With RPBE//rev-vdW-DF2, we obtain for the Cl detachment step Al(CH3CH(CH2)CH3)2Cl(ad) → Al(CH3CH(CH2)CH3)2(ad) + Cl(ad) on the Al-terminated theta-CuAl2(001) slab (remark: this method puts whole depositions too far uphill) a reaction energy (each species adsorbed separately) of 0.11 eV.
Calculations on the reaction HfCp(NMe2)3 → C11H22HfN3* + H* (by C-H scission; HfCp(NMe2)3 = (cyclopentadienyl)tris(dimethylamido)hafnium) at a full inhibitor layer of diethyl sulfide (bound by Et2S → C4H9S* + ½ H2; 2.7 per nm²), less one molecule per cell, on clean copper (111) surface (1.48 nm² of surface per supercell) with optB88-vdW//r2SCAN+rVV10 (remark: not checked against measurements; an unconfirmed saddle) yield a transition-state energy (relative to the separated reactants) of -0.23 eV, an activation barrier (from the adsorbed state) of 0.95 eV and a shift of the transition-state energy by the inhibitor (inhibited less uninhibited surface, each at its best site) of 0.31 eV.
Calculations on gas-phase ligand exchange between Zn(CH3)2 and AlH3 to form ZnH(CH3) and AlH2(CH3) with ωB97X-D3(BJ) yield a Zn-H distance (new bond in the first product) of 1.54 Å, a Zn-H Mayer bond order (new bond in the first product) of 0.94, a Hirshfeld charge on the Zn in the first product of 0.41 e, a Al-C distance (new bond in the second product) of 1.95 Å, a Al-C Mayer bond order (new bond in the second product) of 1.07 and a Hirshfeld charge on the Al in the second product of 0.52 e.
With r2SCAN + T-matrix and Boltzmann transport, we obtain for Ba on C's site in C (Fd-3m) (neutral, 1e20 defects/cm³) (remark: this method missed its lab check) a mean phonon-defect scattering rate from the force-constant change alone (4 THz) of 0.35 ns⁻¹, a mean phonon-defect scattering rate from the force-constant change alone (6 THz) of 1.9 ns⁻¹, a mean phonon-defect scattering rate from the force-constant change alone (8 THz) of 6.6 ns⁻¹, a mean phonon-defect scattering rate from the force-constant change alone (12 THz) of 59 ns⁻¹, a mean phonon-defect scattering rate from the force-constant change alone (16 THz) of 240 ns⁻¹ and a mean phonon-defect scattering rate from the force-constant change alone (24 THz) of 170 ns⁻¹.
Calculations on AlN (wurtzite), Sc content 20.8% of cation sites (zero pressure, one Al38Sc10N48 SQS, single-domain state) with PBEsol yield an elastic constant C11 of 321 GPa, an elastic constant C12 of 143 GPa, an elastic constant C13 of 125 GPa, an elastic constant C33 of 247 GPa and an elastic constant C44 of 99 GPa.
Calculations on the Sn(Hf)–C(O) center in monoclinic HfO2 (charge +2, at a 3-fold site of O, C1 symmetry, local vibrational mode: the 3rd highest of 3) with PBEsol at r2SCAN's lattice (remark: its lab check passed, but had no case like this) yield a harmonic wavenumber of 887 cm-1.
With DD-PBE0, we obtain for the fluorine-on-oxygen substitutional defect in InGaZnO4 (amorphous, 270 K/ps cooling) (n-type limit (EF at the CBM), chemical potentials set by ½F2 and ½O2, original first shell of the O site: Ga at 1.82 Å, In at 2.14 and 2.32 Å) (remark: a learned potential made the glass; not checked against measurements; one site in one model) a formation energy (charge +1) of -0.53 eV and a formation energy (charge -1) of 0.14 eV.
Calculations on a Mo(i) center in MgAl2O4 spinel with HSE06 (remark: this charge state isn't settled) yield a distance from the Mo atom to its nearest neighbour, O (charge +5) of 1.82 Å, a distance from the Mo atom to its nearest neighbour, O (charge +4) of 1.99 Å, a distance from the Mo atom to its nearest neighbour, O (charge +3) of 2.03 Å, a distance from the Mo atom to its nearest neighbour, O (charge +2) of 2.09 Å, a distance from the Mo atom to its nearest neighbour, O (charge +1) of 2.14 Å and a distance from the Mo atom to its nearest neighbour, O (charge -1) of 1.95 Å.
With HSE06, we obtain for a Gd(Sn) center in cassiterite (SnO2) (chemical potentials referenced to the elemental phases) (remark: a lower state may be missing; the guest's 4f shell is frozen; not checked against measurements) a formation energy with Fermi level in mid gap of -2.32 eV, a most stable charge with Fermi level in mid gap of -1 e, a formation energy with Fermi level at valence band top (charge +1) of -1.66 eV, a formation energy with Fermi level at valence band top (charge 0) of -1.42 eV and a formation energy with Fermi level at valence band top (charge -1) of -0.89 eV.
Calculations on BH2F* → BHF* + H* on Mo(111) with harmonic transition-state theory on RPBE//rev-vdW-DF2 yield a log10 of the forward rate constant in s⁻¹ (200 °C) of 11.8, a log10 of the forward rate constant in s⁻¹ (300 °C) of 12.1, a log10 of the forward rate constant in s⁻¹ (400 °C) of 12.3, a log10 of the backward rate constant in s⁻¹ (300 °C, per site at unit coverages) of 9.0 and a log10 of the reaction probability per collision from the gas (300 °C) of 0.0.
Calculations on an Al(i) center in Al3Ti (I4/mmm, #139) (tetragonal D0_22-ordered, space group I4/mmm (No. 139)) with PBEsol + defect scattering theory (remark: not checked against measurements; a host atom left its site as it relaxed) yield a residual resistivity in the dilute limit (averaged over directions) of 6.19 μΩ cm per at.%.
Calculations on the H(i)–Ti(Si) center in 4H-SiC (P6_3mc, #186) (4H polytype, charge -1, Cs symmetry, local vibrational mode: the 3rd highest of 3) with HSE06 at r2SCAN's lattice yield a harmonic wavenumber of 1267 cm-1.
With RPBE on rescaled r2SCAN geometries, we obtain for a free-standing 0.61 nm thick (110) film of NiAl (Pm-3m, #221) (3 layers of atoms, upper face decorated with ordered chlorine adatoms at an areal density of 8.6 nm⁻²) (remark: this method missed its lab check on elements' work functions) a work function (mean of the top and bottom faces) of 4.59 eV.
With RPBE-D3//r2SCAN+rVV10, we obtain for atomic O adsorbed on hydroxylated α-Al2O3(1-102), with 4.1 terminal OH and 4.1 bridging OH per nm² (coverage 0.82 per nm²) (remark: not checked against measurements; a bond of the surface opens) an adsorption energy (negative if bound) of -2.47 eV and an adsorption energy (against half a free O2 molecule) of 0.43 eV.
Calculations on ruthenium thermal ALD on Ru(0001), precursor Ru(PF3)5, second reactant O2, third reactant NH3 (doses: 10 Pa for 2 s then 100 Pa for 10 s then 100 Pa for 10 s, with 5 s purges) with a mean-field microkinetic model on RPBE//rev-vdW-DF2 (worse than guessing on published processes) (remark: this model missed its lab check; etching; that may be false, as this functional puts deposition too far uphill; etching may be this functional's error) yield a net Ru growth per cycle (400 °C) of -1.2 atoms/nm².
With r2SCAN with semicore states, we obtain for an In atom (bonded to 6 O at 2.06 to 2.42 Å) in amorphous In-Ga-Zn oxide (In:Ga:Zn = 2:1:1) (defect-free, quenched sample 4) (remark: such values missed their lab check, which had only other elements; a learned potential made the glass) a quadrupole coupling C_Q of ¹¹⁵In of -302 MHz.
Calculations on the gas-phase dissociative electron attachment e⁻ + PCl2Br → PClBr + Cl⁻ with r2SCAN-D4//ωB97X-D3(BJ) (remark: not checked against measurements) yield a thermochemical threshold energy at 0 K of -0.37 eV.
Calculations on a free-standing (101) film of 6 cation layers cut from tetragonal (P42/nmc) Hf0.5Zr0.5O2 (indexed on a 3.6 × 3.6 × 5.2 Å cell, Hf and Zr in alternate planes, bare, doped with 2 Gd for Hf and 1 O vacancy per 45 Å² cell, dopants in the outermost cation layer) with r2SCAN on r2SCAN+rVV10 geometries (remark: not checked against measurements; the doped film is only metastable) yield a solution energy (taking up bixbyite Gd2O3 and giving off monoclinic HfO2) of -0.943 eV per Gd and a change on doping in the vacuum-level step (face near the dopants minus far face) of -0.14 eV.
With PBE0-D3(BJ)//ωB97X-D3(BJ), we obtain for the gas-phase bond fission of PdOCl yielding PdO + Cl (remark: not checked against measurements) a bond dissociation energy at 0 K of 3.12 eV.
With r2SCAN+rVV10, we obtain for a 4-layer stack of H-MoTe2 in AbA CaC AbA BaB stacking (stacking notation starts at the bottom, capitals mark anions) a spacing between the facing atomic planes of layers 1 and 2 (from the bottom) of 3.570 Å, a spacing between the facing atomic planes of layers 2 and 3 (from the bottom) of 3.565 Å and a spacing between the facing atomic planes of layers 3 and 4 (from the bottom) of 3.526 Å.
With harmonic transition-state theory on rev-vdW-DF2, we obtain for the reaction CNH2* → NH2* + C* on N/Ti-terminated TiN(100) (remark: this method missed its lab check on barriers) a log10 of the forward rate constant in s⁻¹ (200 °C) of 6.9, a log10 of the forward rate constant in s⁻¹ (300 °C) of 8.1, a log10 of the forward rate constant in s⁻¹ (400 °C) of 9.0 and a log10 of the backward rate constant in s⁻¹ (300 °C, per site at unit coverages) of 6.8.
With r²SCAN, we obtain for a S(As) center in CuAu-I ordered In0.5Ga0.5As (P-4m2, #115) (In and Ga in alternate (001) planes (the real alloy is mostly random), charge +1, atom: As with 2 Ga at 2.48 Å and 2 In at 2.61 to 2.64 Å, 4.1 Å from the defect) a Bader charge of As (ground state) of -0.69 e and a change in the Bader charge of As (from the perfect crystal) of 0.00 e.
Calculations on the gas-phase dissociative ionization e⁻ + AlMeCl2 → AlMeCl + Cl⁺ + 2 e⁻ with B2GP-PLYP-D3(BJ)//ωB97X-D3(BJ) (remark: not checked against measurements) yield a thermochemical threshold energy at 0 K of 17.94 eV.
Calculations on an O atom (bonded to 3 Ga at 1.88 to 1.96 Å) in Ga2O3 with an amorphous structure (pristine, quenched model 3) with r2SCAN with semicore states (remark: such values missed their lab check; a learned potential made the glass) yield a quadrupole coupling C_Q of ¹⁷O of 6.11 MHz.
With LDA, we obtain for anatase TiO2 with 1 Mg for Ti and 2 Ta for Ti in 8 formula units (lowest arrangement found, stress-free, space group Cm, the ideal anatase cell's axes a ≤ b) (remark: not checked against measurements) a lattice constant a of 3.775 Å, a lattice constant b of 3.783 Å, a lattice constant c of 9.687 Å, a volume per formula unit of 34.59 Å³ and a largest deviation of a cell angle from 90° of 0.1 degrees.
Calculations on the reaction O-MoCl4* + GeH4 → O-MoHCl3* + GeH3Cl (ligand swap with a co-reactant; following O-H* + MoCl5 → O-MoCl4* + HCl; the grafted Mo is bonded to one O of the surface) on hydroxylated α-cristobalite SiO2(101) with 4.9 single silanols per nm² (slab model with a 1.63 nm² lateral cell) with transition-state theory on RPBE//r2SCAN+rVV10 (remark: not checked against measurements) yield a log10 of the rate of crossing the barrier in s⁻¹ (from the gas at 1 Torr, per free site, 100 °C) of -14.1, a log10 of the rate of crossing the barrier in s⁻¹ (from the gas at 1 Torr, per free site, 200 °C) of -10.7, a log10 of the rate of crossing the barrier in s⁻¹ (from the gas at 1 Torr, per free site, 300 °C) of -8.4 and a log10 of the rate of crossing the barrier in s⁻¹ (from the gas at 1 Torr, per free site, 400 °C) of -6.8.
Calculations on the Al(CH3)2ClF + RuF4 → Ru(CH3)F4 + Al(CH3)ClF reaction with all species adsorbed on Al-terminated RuAl(100) with rev-vdW-DF2 (remark: the barrier may be too low, as DFT didn't follow the whole path) yield a Al-C distance in the transition state (breaking bond) of 2.28 Å, a C-Ru distance in the transition state (forming bond) of 2.27 Å, a magnitude of the transition state's imaginary frequency (rigid slab) of 202 cm-1, a net Bader charge on the adsorbate in the transition state of -3.47 e and a zero-point correction to the forward barrier of 0.00 eV.
With r2SCAN-D4//ωB97X-D3(BJ), we obtain for the product complex of the gas-phase abstraction WBr5 + CH3 → WBr4 + CH3Br (triplet) (remark: not checked against measurements; strong spin-orbit coupling is left out) an enthalpy at 298 K relative to the separated reactants of -116.8 kJ/mol.
Calculations on an isolated pair of neutral Si and Tl atoms (lowest electronic state found) with scalar-relativistic r2SCAN yield a highest occupied orbital energy (2 Å apart) of -4.48 eV, a highest occupied orbital energy (2.2 Å apart) of -4.70 eV and a highest occupied orbital energy (2.4 Å apart) of -4.83 eV.
Calculations on the TiN(001)/Rh(111) (rock-salt/fcc) heterostructure (bottom-up sequence, lattice matching 11:16 (surface cells), largest strain 1.2%, in-plane rotation of close-packed rows 4° per successive crystal) with r²SCAN (remark: this method missed its lab check; an idealized interface; it has moments that may be an artifact) yield a work of adhesion (between the lower TiN and the upper Rh) of 2.13 J/m².
With HSE06, we obtain for the Ni(i)–Zn(Si) center in Si (net spin moment: 2 μB for charge 0, 1 μB for charge -1) (remark: the spin is unsure; such barriers missed their lab check, and real ones can be far lower) a Marcus capture barrier (electron capture at charge 0) of 0.41 eV and a Marcus capture barrier (hole capture at charge -1) of 0.71 eV.
With rev-vdW-DF2, we obtain for the surface step WO(OH)* + H* ⟶ WO* + H2O* on tetragonal WSi2(112) terminated by Si (remark: the saddle is only one stage's, and another may be higher; DFT didn't follow the whole path) a W-O distance in the transition state (breaking bond) of 2.09 Å, a O-H distance in the transition state (forming bond) of 1.33 Å, a magnitude of the transition state's imaginary frequency (rigid slab) of 1375 cm-1, a net Bader charge on the adsorbate in the transition state of -0.74 e and a zero-point correction to the forward barrier of -0.06 eV.